DFT results

At the r²SCAN level, AlGa2Pt2NiZr3 [Amm2, No. 38] shows a formation energy of -0.96 eV per atom.
At the r²SCAN level, Rh8Mg3B6 [Fmmm, No. 69] (remark: metallic, and in good metals electrons carry most of the heat) shows a bulk over shear modulus of 2.14, a longitudinal sound speed of 6.28 km/s, a transverse sound speed of 3.37 km/s, a mean sound speed of 3.76 km/s, a Debye temperature of 481 K and a minimum lattice thermal conductivity of 1.3 W/(m K).
At the r²SCAN level, TlSc2P [R-3m, No. 166] shows a field gradient Vzz (P) of 0.48 ×10²¹ V/m² and a field gradient's asymmetry (P) of 0.00.
At the r²SCAN shifted to the HSE06 gap level, Li2Sc2NpS6 [C2/m] shows an onset of direct absorption at 1 per μm of 2.98 eV, a calculated onset above band gap of 0.18 eV, an onset of direct absorption at 10 per μm of 3.60 eV, a direct absorption at 589 nm of 0.00 per μm and an efficiency of an ideal solar cell 0.5 μm thick by direct absorption of 4.6 %.